Calculated properties

[GFN1-xTB (tight binding)] NbTiSe4 (space group C2/m): volume = 21.5 Å³/atom
[DFT-HSE06] orthorhombic perovskite CrScO3 (remark: not the ground state): volume = 9.9 Å³/atom
[DFT-PBEsol] Cu2CrV6Ti6 (space group Fmmm): volume = 13.9 Å³/atom
[PET-OMat-S (machine-learned potential)] Ag2V3 (space group Fmmm): volume = 15.3 Å³/atom